{"formula": "ScAl7N8", "sg": "Cm", "case": "interstitial Mg, an ordered alloy", "xc": "DD-RSH-CAM", "remark": "a lower state may be missing; the carriers may be the host's own; this method missed its lab check on levels", "photoluminescence linewidth at room temperature for recombination of a valence-band hole with the defect in charge state +1 [eV]": 0.73}
{"formula": "magnesium monoxide (MgO)", "case": "C on the O site (C_{O})", "xc": "DD-RSH-CAM", "emission FWHM at room temperature for electron capture in charge state +1 [eV]": 0.79}
{"formula": "gallium mononitride (GaN)", "case": "Ba on the Ga site (Ba_{Ga})", "xc": "DD-RSH-CAM", "remark": "this method missed its lab check on levels", "emission FWHM at room temperature for electron capture in charge state 0 [eV]": 0.53}
{"formula": "4H-SiC", "sg": "P63mc", "case": "Ba on Si's site, on the 2a site with 4 C neighbours at a mean 1.88 Å", "xc": "DFT-HSE06", "emission FWHM at room temperature for electron capture in charge state 0 [eV]": 0.42}